| Formula | Case | Theory | Remark | Vertical transition level for charge -2 to -1 above the VBM of 4H-SiC [eV] | Franck-Condon shift in the final state of the -2 → -1 charge transition [eV] | Offset ΔQ of the potential energy minima in the configuration coordinate diagram, -1/-2 [amu^½ Å] |
|---|---|---|---|---|---|---|
| near-interface Ti_Si in SiO₂/4H-SiC (polar faces) | 1.3 Å into the 4H-SiC from interface 2, the C face, (000-1), of 4H-SiC against SiO2, at a site bonded to 4 C | HSE06 | one site in one model; a metastable level; includes a wider rearrangement of the stack; its depth differs with its charge; includes rebonding | 1.30 | 1.08 | 15.7 |